DFT results

- monoclinic magnesium manganese chloride MgMnCl<sub>4</sub> in P2/c, no. 13: r2SCAN+U+rVV10 mean atomic volume 22 Å³ per atom
- CaLaW4Si4C2 in Cmmm, no spin: r2SCAN mean atomic volume 16 Å³ per atom